Task: estimate the WC result for Al$_3$GaS$_4$Te$_2$ [Cm, #8].
Answer: volume 25.0 Å³/atom

Q: What does GGA-PBEsol give for barium oxide [P4$_2$/mnm, #136]?
A: The volume is 26.4 Å³/atom.

Task: estimate the r²SCAN result for Cd$_4$HgSSe$_4$ [R3m, #160].
Answer: volume 28.3 Å³/atom

Task: estimate the r²SCAN result for Rb$_2$NbSeBr$_4$Cl [I4mm, #107].
Answer: volume 32.5 Å³/atom

Task: estimate the r²SCAN result for Ti$_3$Ta$_2$Zn [Cmmm, #65].
Answer: volume 16.8 Å³/atom

Task: estimate the PET-OMat-S (machine-learned potential) result for FeCu3Si6N6 [P-31m].
Answer: volume 22.0 Å³/atom

Task: estimate the r²SCAN result for Cu$_2$HfSe$_3$ [C2/m, #12].
Answer: volume 20.9 Å³/atom

Q: What does HSE06 give for Mg3Ir2PdIn3 [P-62m]?
A: The volume is 17.7 Å³/atom.